Computed values

C (Fd-3m), Er on C's site | HSE06 | dNN(Er–C) at q = +2 1.90 Å | magnitude of the Er displacement from its lattice site for defect charge +2 0.41 Å | dNN(Er–C) at q = +1 1.88 Å | magnitude of the Er displacement from its lattice site for defect charge +1 0.44 Å | dNN(Er–C) at q = 0 1.92 Å | magnitude of the Er displacement from its lattice site for defect charge 0 0.31 Å
zinc-blende SiC, Er_Si | r2SCAN | dNN(Er–C) at q = +1 2.19 Å | magnitude of the Er displacement from its lattice site for defect charge +1 0.15 Å | dNN(Er–C) at q = 0 2.18 Å | magnitude of the Er displacement from its lattice site for defect charge 0 0.16 Å